Compound & Case & Theory & Remark & Result \\
\hline
OH/H-terminated Si(100)-(2×1) (one of each per dimer, all OH on the same side of the dimer row) & band of the Si-H stretch of SiH bonded to three Si (2 modes per cell) at the reacting site after the step O-H* + MoO2Cl2 → O-MoO2Cl* + HCl, A$_{cell}$ = 1.2 nm² & r2SCAN+rVV10 & the product may have lower forms & min. harmonic freq. in the band 2169 cm⁻¹; harmonic wavenumber of the highest mode in the band 2174 cm⁻¹ \\
a-SiO$_2$ with 4.1 surface OH sites per nm² & band of the bend of SiH bonded to Cl and two O (2 modes per cell) at the reacting site after the step O-SiHCl2* + H2O → O-SiHCl(OH)* + HCl (earlier: SiHCl3 binds at O-H and loses Cl as HCl), A$_{cell}$ = 1.5 nm² & r2SCAN+rVV10 & such values missed their lab check in r2SCAN+rVV10; one small patch, and a learned potential made the glass; the product may have lower forms & min. harmonic freq. in the band 833 cm⁻¹; harmonic wavenumber of the highest mode in the band 847 cm⁻¹; harmonic frequency ω seen with the IR field perpendicular to the surface plane 847 cm⁻¹; harmonic wavenumber ν̃ probed by an in-plane electric field 834 cm⁻¹ \\
OH/H-terminated Ge(100)-(2×1) (one of each per dimer, all OH on the same side of the dimer row) & band of the O-H stretch of OH bonded to Ge (2 modes per cell) at the reacting site after the step O-H* + MoO2Cl2 → O-MoO2Cl* + HCl, A$_{cell}$ = 1.3 nm² & r2SCAN+rVV10 & the product may have lower forms & min. harmonic freq. in the band 3761 cm⁻¹; harmonic wavenumber of the highest mode in the band 3774 cm⁻¹ \\
OH-terminated monoclinic HfO$_2$(001) (7.6 bridging OH nm⁻²) & band of the bend of OH bonded to two Hf (the 3rd highest in wavenumber of 5 such; 4 modes per cell) at the reacting site after the step O-H* + HfCl4 → O-HfCl3* + HCl, A$_{cell}$ = 1.1 nm² & r2SCAN+rVV10 & such values missed their lab check in r2SCAN+rVV10; the product may have lower forms & min. harmonic freq. in the band 747 cm⁻¹; harmonic wavenumber of the highest mode in the band 779 cm⁻¹; harmonic frequency ω seen with the IR field perpendicular to the surface plane 747 cm⁻¹; harmonic wavenumber ν̃ probed by an in-plane electric field 753 cm⁻¹ \\
β-Si$_3$N$_4$(0001) covered with NH$_2$ (6.0 nm⁻²) and NH (6.0 nm⁻²) & band of the skeletal bend at N bonded to two C and Hf (mixed with the skeletal bend at Hf bonded to five N; 3 modes per cell) at the reacting site after the step N-H* + Hf(NEtMe)4 → N-Hf(NEtMe)3* + HNEtMe, A$_{cell}$ = 1.5 nm² & r2SCAN+rVV10 & such values missed their lab check in r2SCAN+rVV10; the product may have lower forms & min. harmonic freq. in the band 415 cm⁻¹; harmonic wavenumber of the highest mode in the band 440 cm⁻¹ \\
hydroxylated α-Al2O3(0001), with 15.3 bridging OH per nm² & band of the antisymmetric Mo-F stretch of F bonded to Mo (mixed with the bend of OH bonded to two Al; 2 modes per cell) at the reacting site before the step O-H* + O-MoF5* → (O)2MoF4* + HF (earlier: MoF6 binds at O-H and loses F as HF), 1.4 nm² cell & r2SCAN+rVV10 & such values missed their lab check in r2SCAN+rVV10; less sure, as it couples to atoms that were held & min. harmonic freq. in the band 611 cm⁻¹; harmonic wavenumber of the highest mode in the band 619 cm⁻¹ \\